MACE-MPA-0 (machine-learned potential) predicts that a (101)-oriented La9Ga4 surface [I4/m] (4.7 Å thick film) has a surface energy γ of 0.7 J/m2.
r²SCAN+rVV10 predicts that the (0001) surface of Ni3Ge2 [R-3m] (18.3 Å film) has a surface energy γ of 1.7 J/m2.
r2SCAN meta-GGA gives a (110)-oriented FePt2Au surface [P4/mmm] (7.8 Å thick film) a surface energy γ of 1.8 J/m2.
HISS predicts that a (110)-oriented PbSn2S2Se surface [Cmc2_1] (5.7 Å thick film) (remark: doubtful: it includes the strain energy of another functional's geometry) has a surface energy γ of 0.0 J/m2.
HSE06 hybrid DFT predicts that a (110)-oriented Sr2MgZn surface [Fm-3m] (5.6 Å thick film) (remark: doubtful: it includes the strain energy of another functional's geometry) has a surface energy γ of 0.5 J/m2.
MACE-MPA-0 (machine-learned potential) gives a (11-20)-oriented Ru2Ni3Cu2 surface [R-3m] (5.2 Å thick film) a surface energy γ of 2.1 J/m2.
N12 predicts that a (100)-oriented CaAg3In surface [I4mm] (10.3 Å thick film) (remark: doubtful: it includes the strain energy of another functional's geometry) has a surface energy γ of 0.7 J/m2.
r²SCAN+D3(BJ) gives a (010)-oriented AgCu5 surface [Amm2] (7.9 Å thick film) (remark: doubtful: it includes the strain energy of another functional's geometry) a surface energy γ of 2.0 J/m2.